Simulation summary

Crystal	Space group	Functional	Remark	Bulk modulus [GPa]
Ag<sub>2</sub>CaGeS<sub>4</sub>	I222	SevenNet-0 (machine-learned potential)	-	34
GaPdNb<sub>6</sub>	Pm-3	PET-OMat-S (machine-learned potential)	-	155
Co<sub>4</sub>Lu<sub>3</sub>YC<sub>4</sub>	I-42m	DFT-PBEsol	-	157
AuRhCu2	P4/mmm	HISS	doubtful: it relaxed to a cell whose proportions differ from the given one's by over 8%	168